Calculated properties

When ordered Al0.75Ga0.25P [P-43m] is calculated with GFN1-xTB (tight binding), the formation energy referenced to the F-43m phases of AlP and GaP is -35.37 meV per atom.